dried a-SiO₂ with strained, exposed Si sites and 1.4 free OH/nm², reaction Ru(tmm)(CO)3 → Ru(tmm)(CO)2* + CO (Ru(tmm)(CO)3 = tricarbonyl(trimethylenemethane)ruthenium) at a full inhibitor layer of aniline (bound by aniline → C6H6N* + H*; 1.4 per nm²), 1.45 nm² periodic slab, gas held at 10 Pa
functional: transition-state theory on r2SCAN+rVV10
remark: not checked against measurements; an unconfirmed saddle; one patch of a glass that a learned potential made; the slab has a lower form; with estimated vibrations
log10 of the site-normalised net rate (s⁻¹) at 150 °C, parallel reactions not considered: -15.1
log10 of the site-normalised net rate (s⁻¹) at 250 °C, parallel reactions not considered: -12.4
log10 of the site-normalised net rate (s⁻¹) at 350 °C, parallel reactions not considered: -10.6

amorphous Si₂N₂O (1.7 NH₂/nm², 3.4 OH/nm², 3.4 NH/nm²), reaction AsH3 → AsH2* + H* (with the H going to the surface's N or O, opening one of the surface's Si-N bonds), 1.18 nm² periodic slab, gas held at 10 Pa
functional: transition-state theory on rev-vdW-DF2//r2SCAN+rVV10
remark: this method missed its lab check on sticking probabilities; its edge-sharing tetrahedra may be unusually reactive; one patch of a glass that a learned potential made; the product can fall back, so it assumes a further step that takes 1 s; the slab has a lower form
log10 of the site-normalised net rate (s⁻¹) at 150 °C, parallel reactions not considered: -17.8
log10 of the site-normalised net rate (s⁻¹) at 250 °C, parallel reactions not considered: -14.2
log10 of the site-normalised net rate (s⁻¹) at 350 °C, parallel reactions not considered: -12.2
log10 of the site-normalised net rate (s⁻¹) at 450 °C, parallel reactions not considered: -12.0

clean TiN(100) surface, reaction BuCHCH2 → C6H11* + H* (by C-H scission, with the H going to the surface's N; BuCHCH2 = 1-hexene), 1.16 nm² periodic slab, gas held at 10 Pa
functional: transition-state theory on r2SCAN+rVV10
remark: this method missed its lab check on sticking probabilities; crowded by its periodic images; the product can fall back, so it assumes a further step that takes 1 s; with estimated vibrations
log10 of the site-normalised net rate (s⁻¹) at 150 °C, parallel reactions not considered: -13.8
log10 of the site-normalised net rate (s⁻¹) at 250 °C, parallel reactions not considered: -13.9
log10 of the site-normalised net rate (s⁻¹) at 350 °C, parallel reactions not considered: -13.8
log10 of the site-normalised net rate (s⁻¹) at 450 °C, parallel reactions not considered: -13.8

clean Mo(110), reaction [CHO2]* + Mo(CO)6 → [CHO2]Mo(CO)5* + CO at a full inhibitor layer of HCOOH (bound by HCOOH → CHO2* + ½ H2; 7.2 per nm²), 1.54 nm² periodic slab, gas held at 10 Pa
functional: transition-state theory on optB88-vdW//r2SCAN+rVV10
remark: not checked against measurements; with estimated vibrations
log10 of the site-normalised net rate (s⁻¹) at 150 °C, parallel reactions not considered: -16.3
log10 of the site-normalised net rate (s⁻¹) at 250 °C, parallel reactions not considered: -13.9
log10 of the site-normalised net rate (s⁻¹) at 350 °C, parallel reactions not considered: -12.2

a-Al₂O₃ slab with 7.2 surface OH per nm², reaction OH* + HCOOH → O2CH* + H2O, 1.11 nm² periodic slab, gas held at 10 Pa
functional: transition-state theory on HSE06-D3(BJ)//r2SCAN+rVV10
remark: r2SCAN+rVV10 missed its lab check on sticking probabilities; includes a surface proton's move; one patch of a glass that a learned potential made; other bonds change too; the slab has a lower form; with estimated vibrations
log10 of the site-normalised net rate (s⁻¹) at 150 °C, parallel reactions not considered: 3.6
log10 of the site-normalised net rate (s⁻¹) at 250 °C, parallel reactions not considered: 4.2
log10 of the site-normalised net rate (s⁻¹) at 350 °C, parallel reactions not considered: 4.1
log10 of the site-normalised net rate (s⁻¹) at 450 °C, parallel reactions not considered: 3.9

clean Cu(111), reaction nPrCOOH → C4H7O2* + H* (by O-H scission; nPrCOOH = butanoic acid), 0.88 nm² periodic slab, gas held at 10 Pa
functional: transition-state theory on optB88-vdW//r2SCAN+rVV10
remark: r2SCAN+rVV10 missed its lab check on sticking probabilities; assumes that the H is carried off
log10 of the site-normalised net rate (s⁻¹) at 150 °C, parallel reactions not considered: 1.0
log10 of the site-normalised net rate (s⁻¹) at 250 °C, parallel reactions not considered: 0.8
log10 of the site-normalised net rate (s⁻¹) at 350 °C, parallel reactions not considered: 0.7
log10 of the site-normalised net rate (s⁻¹) at 450 °C, parallel reactions not considered: 0.7

amorphous Si3N4 with 4.3 NH2 and 4.3 NH per nm², reaction [C2HN3]H* + RuO4 → [C2HN3]ORuO2(OH)* at a full inhibitor layer of 1,2,4-triazole (bound by triazole + NH2* → C2H2N3* + NH3; 3.4 per nm²), less one molecule per cell,, 1.16 nm² cell, gas at 10 Pa
functional: transition-state theory on rev-vdW-DF2//r2SCAN+rVV10
remark: not checked against measurements; its edge-sharing tetrahedra may be unusually reactive; one patch of a glass that a learned potential made; the slab has a lower form; with estimated vibrations
log10 of the site-normalised net rate (s⁻¹) at 150 °C, parallel reactions not considered: -6.7
log10 of the site-normalised net rate (s⁻¹) at 250 °C, parallel reactions not considered: -5.3
log10 of the site-normalised net rate (s⁻¹) at 350 °C, parallel reactions not considered: -4.4

hydroxylated ZrO₂(-111) in the monoclinic phase, with 4.5 bridging OH/nm², reaction O-H* + RuO4 → O-RuO3(OH)*, 1.33 nm² periodic slab, gas held at 10 Pa
functional: transition-state theory on optB88-vdW//r2SCAN+rVV10
remark: r2SCAN+rVV10 missed its lab check on sticking probabilities; includes a rearrangement of the surface; other bonds change too; the product can fall back, so it assumes a further step that takes 1 s
log10 of the site-normalised net rate (s⁻¹) at 150 °C, parallel reactions not considered: -1.8
log10 of the site-normalised net rate (s⁻¹) at 250 °C, parallel reactions not considered: -3.5
log10 of the site-normalised net rate (s⁻¹) at 350 °C, parallel reactions not considered: -5.0
log10 of the site-normalised net rate (s⁻¹) at 450 °C, parallel reactions not considered: -6.1

clean W(110), reaction Si(nPr)Cl3 → SiC3H7* + Cl* + Cl* + Cl* (Si(nPr)Cl3 = trichloro(propyl)silane), 1.13 nm² periodic slab, gas held at 10 Pa
functional: transition-state theory on rev-vdW-DF2//r2SCAN+rVV10
remark: this method missed its lab check on sticking probabilities; a higher saddle may lie on the way; an approximate top, which may be no true saddle; with estimated vibrations
log10 of the site-normalised net rate (s⁻¹) at 150 °C, parallel reactions not considered: 4.2
log10 of the site-normalised net rate (s⁻¹) at 250 °C, parallel reactions not considered: 3.8
log10 of the site-normalised net rate (s⁻¹) at 350 °C, parallel reactions not considered: 3.1
log10 of the site-normalised net rate (s⁻¹) at 450 °C, parallel reactions not considered: 2.5

clean Ru(0001), reaction AlMe2(OiPr) → AlMe(OiPr)* + Me* (AlMe2(OiPr) = isopropoxodimethylaluminium) at a full inhibitor layer of butanethiol (bound by BuSH → C4H9S* + ½ H2; 5.7 per nm²), 1.57 nm² periodic slab, gas held at 10 Pa
functional: transition-state theory on optB88-vdW//r2SCAN+rVV10
remark: not checked against measurements; an unconfirmed saddle; the inhibitors move aside, over an unknown barrier; the product can fall back, so it assumes a further step that takes 1 s; with estimated vibrations
log10 of the site-normalised net rate (s⁻¹) at 150 °C, parallel reactions not considered: -34.5
log10 of the site-normalised net rate (s⁻¹) at 250 °C, parallel reactions not considered: -30.9
log10 of the site-normalised net rate (s⁻¹) at 350 °C, parallel reactions not considered: -28.4

a-HfO₂ slab with 6.7 surface OH per nm², reaction O-H* + Hf(NMe2)4 → O-Hf(NMe2)3* + HNMe2 (Hf(NMe2)4 = tetrakis(dimethylamido)hafnium) at a full inhibitor layer of (diethylamino)trimethylsilane (bound by SiMe3(NEt2) + H* → SiC3H9* + C4H11N; 2.5 per nm²), 1.19 nm² periodic slab, gas held at 10 Pa
functional: transition-state theory on HSE06-D3(BJ)//r2SCAN+rVV10
remark: not checked against measurements; a surface atom is drawn up, over an unknown barrier; one patch of a glass that a learned potential made; the top may be a constrained point on the way into the layer; with estimated vibrations
log10 of the site-normalised net rate (s⁻¹) at 150 °C, parallel reactions not considered: -13.6
log10 of the site-normalised net rate (s⁻¹) at 250 °C, parallel reactions not considered: -12.0
log10 of the site-normalised net rate (s⁻¹) at 350 °C, parallel reactions not considered: -10.9

a-TiO₂ slab with 4.1 surface OH per nm², reaction OH* + aniline → NHPh* + H2O, 1.46 nm² periodic slab, gas held at 10 Pa
functional: transition-state theory on ωB97M-V//r2SCAN+rVV10
remark: r2SCAN+rVV10 missed its lab check on sticking probabilities; one patch of a glass that a learned potential made
log10 of the site-normalised net rate (s⁻¹) at 150 °C, parallel reactions not considered: -1.2
log10 of the site-normalised net rate (s⁻¹) at 250 °C, parallel reactions not considered: -0.1
log10 of the site-normalised net rate (s⁻¹) at 350 °C, parallel reactions not considered: -0.2
log10 of the site-normalised net rate (s⁻¹) at 450 °C, parallel reactions not considered: -0.3

Cu₂O(100) surface bearing 5.6 bridging OH groups per nm², representing the native oxide of copper, reaction O-H* + HfCl4 → O-HfCl3* + HCl at a full inhibitor layer of acetylacetone (enol) (bound by Hacac + OH* → C5H7O2* + H2O; 2.8 per nm²), 1.43 nm² periodic slab, gas held at 10 Pa
functional: transition-state theory on HSE06-D3(BJ)//r2SCAN+rVV10
remark: not checked against measurements; with estimated vibrations
log10 of the site-normalised net rate (s⁻¹) at 150 °C, parallel reactions not considered: -7.0
log10 of the site-normalised net rate (s⁻¹) at 250 °C, parallel reactions not considered: -5.8
log10 of the site-normalised net rate (s⁻¹) at 350 °C, parallel reactions not considered: -4.9

H-capped silicon (100)-(2×1) surface, one H on each atom of the dimers, reaction Si-H* + MoO2Br2 → Si-Br* + MoHO2Br, 1.18 nm² periodic slab, gas held at 10 Pa
functional: transition-state theory on r2SCAN+rVV10
remark: this method missed its lab check on sticking probabilities; with estimated vibrations
log10 of the site-normalised net rate (s⁻¹) at 150 °C, parallel reactions not considered: -8.6
log10 of the site-normalised net rate (s⁻¹) at 250 °C, parallel reactions not considered: -7.1
log10 of the site-normalised net rate (s⁻¹) at 350 °C, parallel reactions not considered: -6.1
log10 of the site-normalised net rate (s⁻¹) at 450 °C, parallel reactions not considered: -5.4

amorphous MoO3 with 4.1 OH per nm² (a model of molybdenum's native oxide), reaction AcOH → OAc* + H* (by O-H scission; AcOH = acetic acid), 1.46 nm² cell, gas at 10 Pa
functional: transition-state theory on optB88-vdW//r2SCAN+rVV10
remark: r2SCAN+rVV10 missed its lab check on sticking probabilities; a lower path may exist; one patch of a glass that a learned potential made; the product can fall back, so it assumes a further step that takes 1 s; with estimated vibrations
log10 of the site-normalised net rate (s⁻¹) at 150 °C, parallel reactions not considered: -7.7
log10 of the site-normalised net rate (s⁻¹) at 250 °C, parallel reactions not considered: -8.8
log10 of the site-normalised net rate (s⁻¹) at 350 °C, parallel reactions not considered: -9.7
log10 of the site-normalised net rate (s⁻¹) at 450 °C, parallel reactions not considered: -10.3

a-InGaZnO₄ slab with 6.9 surface OH per nm², reaction O-H* + HfCl4 → O-HfCl3* + HCl at a full inhibitor layer of butanethiol (bound by BuSH + OH* → C4H9S* + H2O; 5.2 per nm²), 1.16 nm² periodic slab, gas held at 10 Pa
functional: transition-state theory on r2SCAN+rVV10
remark: not checked against measurements; a higher saddle may lie on the way; from a constrained structure, not a true saddle; one patch of a glass that a learned potential made; the slab has a lower form; the true top may be higher; with estimated vibrations
log10 of the site-normalised net rate (s⁻¹) at 150 °C, parallel reactions not considered: -9.1
log10 of the site-normalised net rate (s⁻¹) at 250 °C, parallel reactions not considered: -7.7
log10 of the site-normalised net rate (s⁻¹) at 350 °C, parallel reactions not considered: -6.8